RPBE//rev-vdW-DF2 run on cyclo[SiSiSi] surface species on ruthenium (0001) (remark: the same calculation in rev-vdW-DF2 missed its lab check; an adsorbate's atoms are at most weakly bonded to each other) finished: formation energy (against SiH4(g) and H2(g)) = -2.75 eV
RPBE//rev-vdW-DF2 run on MoCp adsorbed on Mo(110) precovered with 10.7 O per nm², 1.12 nm² of surface per periodic cell (remark: the same calculation in rev-vdW-DF2 missed its lab check on clean surfaces; the layer has a lower arrangement that the search missed) finished: formation energy (against Mo(s), CH4(g) and H2(g)) = 6.28 eV
RPBE//rev-vdW-DF2 run on CH2CH/Ir(111) adsorption system (remark: the same calculation in rev-vdW-DF2 missed its lab check; some starts fell apart, so it may be short-lived) finished: formation energy (against CH4(g) and H2(g)) = 2.14 eV
DFT-HSE06 run on low-density a-InGaZnO4 containing one V_O, ρ = 4.75 g cm⁻³, mean over 4 sites with 3 In around the O site, Fermi level at the conduction band minimum, against ½O2 (remark: a learned potential made the glass; not checked against measurements) finished: formation energy (charge 0) = 3.08 eV
r2SCAN+rVV10//rev-vdW-DF2 run on CCHCHCCHCC/Rh(211) adsorption system (remark: the same calculation in rev-vdW-DF2 missed its lab check; the slab's lower magnetic state isn't used) finished: formation energy (against CH4(g) and H2(g)) = 7.74 eV